DFT results

## B₈C₄Te₃Se, ultrathin sheet
PET-OMat-S (machine-learned potential) results
remark: doubtful: the cell and its end members may not have kept one structure
mixing energy relative to isostructural B₂CTe and B₂CSe sheets: -4.744 meV per atom